DFT-r2SCAN predicts that CaBeAsF [#129] has a volume of 15.5 Å³/atom.
r2SCAN+rVV10 gives LiSnS2 [#166] a net moment of 0.00 μB/atom.